Calculated properties

crystal, space group, case, theory, formation energy E_f [eV]
AlB2-type magnesium diboride, P6/mmm, "neutral B vacancy, B-rich conditions", DFT-r2SCAN, 1.82
GeSiTe3, P-31m, "neutral Si vacancy, Si-rich conditions", r2SCAN+rVV10, 1.44